Computed values

Compound	Space group	Case	Theory	Remark	Result
In2ZnSnSe4	I-42m	-	DFT-PBEsol	without LO-TO splitting	highest phonon wavenumber at q = 0 (without LO–TO splitting) 241 1/cm
zinc-blende ZnSe	F-43m	started as zinc blende	RPA@r²SCAN	-	E − E_rocksalt -309.9 meV/atom
tetragonal Ag8V	I4/mmm	-	PET-OMat-S (machine-learned potential)	-	softest optical mode frequency at q = 0 (negative if unstable) 81.31 1/cm
trigonal F6FeGaRb	P312	-	PBE0	-	computed VBM–CBM gap 4.3 eV
As2O2Se	I4/mmm	-	DFT (r2SCAN)	doubtful	E_form -0.5 eV atom⁻¹
rhombohedral Hf2Mn3Mo	R-3m	-	vdW-DF-C09	doubtful: it includes the strain energy of another functional's geometry	E_form -0.2 eV atom⁻¹
orthorhombic Au5Mo	Cmmm	-	DFT (r2SCAN)	not the ground state	E_form 0.2 eV atom⁻¹
tetragonal Ba2BiCu4Sn3	P-4m2	-	DFT (LDA)	doubtful	density of states N(E) averaged over approximately E_F ± 0.2 eV 0.539 states/eV per atom
cubic MgNbRh2	Fm-3m	-	PET-OMat-S (machine-learned potential)	-	E_form -0.5 eV atom⁻¹
orthorhombic CdMoO5Sr2	Immm	-	SevenNet-0 (machine-learned potential)	doubtful: it relaxed to a cell whose proportions differ from the given one's by over 8%	softest optical mode frequency at q = 0 (negative if unstable) -209.4 1/cm
cubic Cs2IrO6Rb	Fm-3m	-	DFT (r2SCAN)	-	E_form -1.1 eV atom⁻¹
hexagonal CsLa2O4Rb	P-6m2	-	DFT (r2SCAN)	-	C33 106.6 GPa; C44 18.22 GPa; Poisson's ratio from the Hill-averaged bulk and shear moduli 0.301; longitudinal acoustic velocity (polycrystalline average) 4.489 km/s; transverse acoustic velocity v_T in polycrystalline form 2.397 km/s; Debye characteristic temperature from elastic data 291.6 K
Sr2ScTaO6	P4/mmm	+1.5% uniaxial strain along [001]	PET-MAD-S 1.6 (machine-learned potential)	-	atomic volume 13 Å³/atom
Ti3SiB	Cmcm	at 4 GPa	hybrid DFT (HSE06)	-	atomic volume 14 Å³/atom
monoclinic As7BiSe12	Pm	-	r²SCAN+D3(BJ)	-	CBM effective mass 0.30 m0
tetragonal Ge2LaRu2Sr	P4mm	-	PBEsol+DMFT	-	largest paramagnetic-state d-shell local moment at long times 0.063 μ_B; largest instantaneous d-shell magnetic moment 1.458 μ_B; QP mass enhancement 1.058